BaAu₂SnS₄ in C222₁, no. 20
functional: r²SCAN+rVV10
mean Bader charge on barium atoms: 1.55 e
mean Bader charge on gold atoms: 0.08 e
mean Bader charge on tin atoms: 1.55 e
mean Bader charge on sulfur atoms: -0.82 e

CsCr3S5 in C2/m
functional: r2SCAN
mean Bader charge on cesium atoms: 0.81 e
mean Bader charge on chromium atoms: 1.40 e
mean Bader charge on sulfur atoms: -1.00 e

Ti₅Sn₃ in P6₃/mcm, no. 193
functional: r2SCAN
mean Bader charge on titanium atoms: 1.02 e
mean Bader charge on tin atoms: -1.69 e

V₃RuRh₄ in Amm2, no. 38
functional: r2SCAN
mean Bader charge on vanadium atoms: 1.11 e
mean Bader charge on ruthenium atoms: -0.24 e
mean Bader charge on rhodium atoms: -0.77 e

BaNi10P6 in Cmce
functional: r2SCAN
mean Bader charge on barium atoms: 1.35 e
mean Bader charge on nickel atoms: 0.14 e
mean Bader charge on phosphorus atoms: -0.46 e

C₇H₆ClNO₄S in P1̄, no. 2
functional: r²SCAN+rVV10
mean Bader charge on carbon atoms: 0.01 e
mean Bader charge on hydrogen atoms: 0.13 e
mean Bader charge on oxygen atoms: -0.93 e
mean Bader charge on nitrogen atoms: 0.39 e
mean Bader charge on sulfur atoms: 2.64 e
mean Bader charge on chlorine atoms: -0.15 e

C₂₀H₄₂S₂ in P1̄, no. 2
functional: r²SCAN+rVV10
mean Bader charge on carbon atoms: 0.02 e
mean Bader charge on hydrogen atoms: -0.01 e
mean Bader charge on sulfur atoms: -0.03 e

Ac2HfP2N6 in R-3m
functional: r2SCAN
mean Bader charge on actinium atoms: 2.15 e
mean Bader charge on hafnium atoms: 2.55 e
mean Bader charge on phosphorus atoms: 2.77 e
mean Bader charge on nitrogen atoms: -2.06 e